{"formula": "orthorhombic hafnium digermanide (HfGe2)", "sg": "Cmcm", "expt.": "band gap = 0 eV (a metal, no gap)", "xc": "r2SCAN meta-GGA", "calculated VBM–CBM gap [eV]": 0.00}
{"formula": "trigonal SnSi5", "sg": "P3m1", "case": "neutral vacant Si site (site 5 of 5), 24-atom supercell", "xc": "r²SCAN+rVV10", "remark": "doubtful", "net magnetic moment of the simulation cell (spin only) [μ_B]": 0.447, "largest single-site spin moment (m_max) [μ_B]": 0.158}